When the point defect Va_Se× (site 1 of 3) in a sheet of Ta2PtSe6 (supercell size: 27 atoms) is calculated with HSE, the density of electronic states g(E) within roughly 0.4 eV on either side of the Fermi level is 0.115 states/eV per atom.